Simulation summary

La3YSc4Sb4 (I4mm); DFT (r2SCAN); E$_{f}$: -1.01 eV per atom
RbCdIrH$_{6}$ (F$\bar{4}$3m, cubic); DFT (r2SCAN); E$_{f}$: -0.12 eV per atom